{"formula": "α-GaN", "case": "Ca–vacancy defect pair (Ca(Ga)–v(N)), charge +1, spin 1/2, about Cs symmetry, nucleus: Ga with 3 N at 1.88 to 1.90 Å, with the most spin, mean of 2 alike", "xc": "DD-PBE0 on HSE06 geometries", "nuclear quadrupole coupling constant (NQCC) of gallium-69 [MHz]": 77.3, "atomic spin population (Voronoi partitioning) [electrons]": 0.183}
{"formula": "Ga vacancy near the Al2O3/In0.5Ga0.5As(001) (As-terminated) interface", "case": "2.4 Å into the In0.5Ga0.5As from interface 1, the upper As-terminated (001) face of In0.5Ga0.5As against Al2O3, at a site bonded to 4 As", "xc": "TASK", "remark": "one site in one model; one charge is only metastable; includes a wider rearrangement of the stack; not converged with the cell's size; a lower state of another sort isn't counted; the same calculation in HSE06 missed its lab check", "0/-1 CTL relative to the In0.5Ga0.5As VBM [eV]": -0.69}